Simulation summary

According to GGA-PBEsol, Y2Co5P2 (P4/mmm) (-1.5% (001) biaxial strain) has a strain along the (001) plane normal of 1.443 %.
At the r²SCAN level, Ba2Au4Zn3Ga (P-4m2) (+4.5% biaxial strain in the (001) plane) shows a strain along the (001) plane normal of -5.000 %.
At the r²SCAN level, WCo3Si5 (I-4m2) (-0.8% (001) biaxial strain) shows a strain along the (001) plane normal of 0.898 %.
At the GGA-PBEsol level, RhNi4 (I4/mmm) (+2% (001) biaxial strain) shows a strain along the (001) plane normal of -2.638 %.
At the r²SCAN level, ordered CdGe0.5Si0.5N2 (I-42m) (+3% (001) biaxial strain) shows a strain along the (001) plane normal of -2.648 %.
According to r²SCAN, YAu2GaAl (P4/nmm) (+0.8% (001) biaxial strain) has a strain along the (001) plane normal of -1.009 %.
At the r²SCAN level, AgAl2S4 (P-42m) (+1% (001) biaxial strain) shows a strain along the (001) plane normal of -0.966 %.
At the r²SCAN level, VMo8 (I4/mmm) (+2.4% (001) biaxial strain) shows a strain along the (001) plane normal of -1.513 %.
According to r²SCAN, ordered LuSe0.8S0.2 (I4/mmm) (-2% (001) biaxial strain) has a strain along the (001) plane normal of 1.801 %.
At the GGA-PBEsol level, Pu3Al (P4mm) (+3.6% (001) biaxial strain) shows a strain along the (001) plane normal of -6.152 %.
At the r²SCAN level, ScCr2Ge2 (I4/mmm) (-1% (001) biaxial strain) shows a strain along the (001) plane normal of 0.619 %.
According to r²SCAN, LaCoGe3 (I4mm) (+2% (001) biaxial strain) has a strain along the (001) plane normal of -1.411 %.
At the r²SCAN level, Ca2SnPbAsP (P4mm) (+2% (001) biaxial strain) shows a strain along the (001) plane normal of -0.785 %.
According to r²SCAN, Mg3Lu4Al (P4/mmm) (-1.2% biaxial strain in the (001) plane) has a strain along the (001) plane normal of 1.650 %.
At the GGA-PBEsol level, BaCrS2 (P4/nmm) (+1.5% (001) biaxial strain) shows a strain along the (001) plane normal of -0.493 %.
According to GGA-PBEsol, lithium cyanamide (I4/mmm) (-1% (001) biaxial strain) has a strain along the (001) plane normal of 0.624 %.